- Nb3MoCo8 in P3m1, substitutional copper impurity at the cobalt site (site 4 of 4), 12.5% Cu: r2SCAN meta-GGA average DOS within approximately ±0.4 eV of the Fermi level 0.969 states/eV per atom, spin polarisation in the vicinity of the Fermi level -19.73 %, net spin magnetic moment per cell 13.44 μ_B, highest spin magnetic moment among all atomic sites 1.848 μ_B